GaAl2NP2 (P3m1), -1.5% isotropic strain within the (0001) plane; PET-MAD-S 1.6 (machine-learned potential); ΔE vs. the undeformed cell: 4.953 meV/atom; ⟨σ∥⟩ (tension positive): -3.238 GPa
zinc-blende ZnS (F-43m), +4.5% shear strain between [001] and [110]; Stillinger-Weber (force field); ΔE vs. the undeformed cell: 3.194 meV/atom; shear stress σs: 1.233 GPa
BeSO4 (I-4), -1% isotropic strain within the (001) plane; LDA; ΔE vs. the undeformed cell: 0.640 meV/atom; ⟨σ∥⟩ (tension positive): -0.446 GPa
sphalerite ZnTe, -0.5% isotropic strain within the (001) plane; Stillinger-Weber (force field); ΔE vs. the undeformed cell: 0.305 meV/atom; ⟨σ∥⟩ (tension positive): -0.344 GPa
ScGaN2 (R-3m), -1% isotropic strain within the (0001) plane; PET-OMAD-S (machine-learned potential); ΔE vs. the undeformed cell: 3.377 meV/atom; ⟨σ∥⟩ (tension positive): -5.314 GPa
zinc-blende ZnSe (F-43m), +1% biaxial strain in the (001) plane; GGA-PBE; ΔE vs. the undeformed cell: 1.067 meV/atom; ⟨σ∥⟩ (tension positive): 0.717 GPa
Cu3Au-type PtCu3, uniaxially strained by +2.4% along [001], zero transverse strain; PET-OMat-S (machine-learned potential); ΔE vs. the undeformed cell: 4.900 meV/atom; uniaxial stress (+ tensile, − compressive): 4.936 GPa
wurtzite BeO (P63mc), -1.5% biaxial strain in the (0001) plane, other dimensions held; Tersoff (force field); ΔE vs. the undeformed cell: 6.037 meV/atom; ⟨σ∥⟩ (tension positive): -8.965 GPa
GaAlN2 (P4/mmm), -2.4% isotropic strain within the (001) plane; PET-OMat-S (machine-learned potential); ΔE vs. the undeformed cell: 13.27 meV/atom; ⟨σ∥⟩ (tension positive): -10.60 GPa
cubic LiI, +1% [001] uniaxial strain; PBE+SOC; ΔE vs. the undeformed cell: 0.211 meV/atom; uniaxial stress (+ tensile, − compressive): 0.243 GPa
Ag (Fm-3m), +3% shear strain between [110] and [001]; PET-MAD-S 1.6 (machine-learned potential); ΔE vs. the undeformed cell: 2.062 meV/atom; shear stress σs: 1.269 GPa
Zn2STe (P-4m2), +2.4% isotropic strain within the (001) plane; PET-OMat-S (machine-learned potential); ΔE vs. the undeformed cell: 6.349 meV/atom; ⟨σ∥⟩ (tension positive): 1.643 GPa
rock-salt BaS, -0.75% isotropic strain within the (111) plane; PET-OMat-S (machine-learned potential); ΔE vs. the undeformed cell: 0.814 meV/atom; ⟨σ∥⟩ (tension positive): -0.522 GPa
Li (Im-3m), +0.8% biaxial strain in the (001) plane; MEAM (force field); ΔE vs. the undeformed cell: 0.573 meV/atom; ⟨σ∥⟩ (tension positive): 0.311 GPa
Mo (Im-3m), (001) plane strained biaxially by +1.6%, remaining dimensions unchanged; spline MEAM (force field); ΔE vs. the undeformed cell: 13.95 meV/atom; ⟨σ∥⟩ (tension positive): 8.550 GPa
GaBNAs (P-6m2), (0001) plane strained biaxially by +1%, remaining dimensions unchanged; LDA; ΔE vs. the undeformed cell: 5.122 meV/atom; ⟨σ∥⟩ (tension positive): 5.313 GPa
Li2CaGeO4 (I-42m), +1.5% isotropic strain within the (001) plane; GGA-PBE; ΔE vs. the undeformed cell: 2.141 meV/atom; ⟨σ∥⟩ (tension positive): 2.037 GPa
rutile SnO2, (001) plane strained biaxially by -4.5%, remaining dimensions unchanged; r2SCAN+D3(BJ); ΔE vs. the undeformed cell: 79.48 meV/atom; ⟨σ∥⟩ (tension positive): -25.43 GPa
zinc-blende CdTe (F-43m), -1% biaxial strain in the (001) plane; PET-MAD-S 1.6 (machine-learned potential); ΔE vs. the undeformed cell: 0.601 meV/atom; ⟨σ∥⟩ (tension positive): -0.300 GPa
Sn2GeSi (P-4m2), +2% [001] uniaxial strain; r²SCAN; ΔE vs. the undeformed cell: 2.465 meV/atom; uniaxial stress (+ tensile, − compressive): 1.516 GPa
graphite (C) (P6_3/mmc), uniaxially strained by -4.5% along [11-20], zero transverse strain; GFN1-xTB (tight binding); ΔE vs. the undeformed cell: 68.44 meV/atom; uniaxial stress (+ tensile, − compressive): -59.85 GPa
layered hexagonal MgMoN2, +1% isotropic strain within the (0001) plane; PET-MAD-S 1.6 (machine-learned potential); ΔE vs. the undeformed cell: 3.780 meV/atom; ⟨σ∥⟩ (tension positive): 6.208 GPa
rock-salt TaC (Fm-3m), +1.6% biaxial strain in the (001) plane; PET-OMAD-S (machine-learned potential); ΔE vs. the undeformed cell: 12.15 meV/atom; ⟨σ∥⟩ (tension positive): 10.77 GPa
antifluorite Rb2Se (Fm-3m), +0.75% isotropic strain within the (001) plane; LDA; ΔE vs. the undeformed cell: 0.444 meV/atom; ⟨σ∥⟩ (tension positive): 0.236 GPa
cubic BP, -1% [111] uniaxial strain; GFN1-xTB (tight binding); ΔE vs. the undeformed cell: 1.353 meV/atom; uniaxial stress (+ tensile, − compressive): -3.666 GPa
CaCN2 (R-3m), +1.5% biaxial strain in the (0001) plane; WC; ΔE vs. the undeformed cell: 2.197 meV/atom; ⟨σ∥⟩ (tension positive): 1.602 GPa
hexagonal Li3P (P63/mmc), +2% biaxial strain in the (0001) plane; PBEsol+D3; ΔE vs. the undeformed cell: 4.432 meV/atom; ⟨σ∥⟩ (tension positive): 2.431 GPa
MgZnO2 (P4/mmm), +2.4% isotropic strain within the (001) plane; PET-OMat-S (machine-learned potential); ΔE vs. the undeformed cell: 7.662 meV/atom; ⟨σ∥⟩ (tension positive): 4.890 GPa
ScInGaN3 (P3m1), (0001) plane strained biaxially by +2.25%, remaining dimensions unchanged; BLYP; ΔE vs. the undeformed cell: 14.98 meV/atom; ⟨σ∥⟩ (tension positive): 8.346 GPa
BeTe (F-43m), +2.4% biaxial strain in the (110) plane; SCAN; ΔE vs. the undeformed cell: 10.70 meV/atom; ⟨σ∥⟩ (tension positive): 3.092 GPa
InAlN2 (P3m1), -0.8% isotropic strain within the (0001) plane; r²SCAN; ΔE vs. the undeformed cell: 1.798 meV/atom; ⟨σ∥⟩ (tension positive): -2.748 GPa
Ti (P6/mmm), (0001) plane strained biaxially by -1.5%, remaining dimensions unchanged; GFN1-xTB (tight binding); ΔE vs. the undeformed cell: 6.801 meV/atom; ⟨σ∥⟩ (tension positive): -5.987 GPa